Formula & Space group & Method & Electron mass within layers [m_e] & Electron density of states mass [m_e] & Effective density of conduction states at 300 K [per cm³] & Distance to the next conduction band [eV] & Hole mass [m_e] & Hole mass within layers [m_e] \\
\hline
monoclinic silicon(IV) selenide & P2₁/c & r2SCAN+rVV10 & 0.79 & 1.0 & 2.6e+19 & 0.15 & 1.6 & 1.3 \\